DFT results

ordered Ga₀.₃₇₅Al₀.₆₂₅As [Pm, #6] | rSCAN | calculated widest gap near the Fermi level 1.769 eV | calculated gap between filled and empty levels 1.769 eV
SnSc₃CN [P3̄m1, #164], sulfur-for-nitrogen substitution, 1/6 substitution | WC | density of states within about 0.4 eV of the Fermi level 0.369 states/eV per atom
WRh, (110) film, about 8 Å thick ({100} on the underlying cubic axes), with Ir for the outermost Rh | rMGGAC | work function 4.78 eV
Cu₃Pt₄W [I4/mmm, #139], (100) surface plane, 5.8 Å thin film | DFT (r2SCAN) | work function 5.19 eV
BiAlO3, (001) film, about 10 Å thick (on the ordered crystal's own axes), with Ga for the outermost Bi | hybrid DFT (HSE06) | electron affinity 3.01 eV
Ni₂CoMo [I4/mmm, #139] | DFT (r2SCAN) | lattice constant a 3.495 Å | lattice constant c 7.491 Å | density 9.879 g/cm³ | mean distance to the nearest neighbour 2.472 Å | shortest distance between two atoms 2.472 Å
davemaoite (calcium metasilicate) [Pm3̄m, #221], rhenium-for-silicon substitution, 1/8 substitution | DFT-PBEsol | net spin moment of the cell 3 μB | largest spin moment on one atom 1.444 μB
PtCo₂Y₅ [Fmmm, #69], nickel-for-cobalt substitution, 1/8 substitution | optB88-vdW | density of states within about 0.4 eV of the Fermi level 0.955 states/eV per atom
CdCu₂SiTe₄ [Pmn2₁, #31] | DFT (r2SCAN) | formation energy -0.23 eV per atom
FeZnSnO4 [Imma], Nb substituting for Sn, 1 in 4 | DFT (r2SCAN) | lattice constant a 6.008 Å | lattice constant b 6.276 Å | lattice constant c 8.574 Å | mean distance from the doped site to its 6 nearest neighbours 2.111 Å | change in volume per atom -1.809 %
PtKO₆I [P312, #149], nitrogen-for-oxygen substitution, 1/18 substitution | hybrid DFT (HSE06) | lattice constant a 5.167 Å | lattice constant c 6.097 Å | mean distance from the doped site to its 2 nearest neighbours 1.981 Å | change in volume per atom 0.805 %
TaZr₄C₄ [I4/m, #87], (100) surface plane, 10.9 Å thin film | hybrid DFT (HSE06) | work function 3.19 eV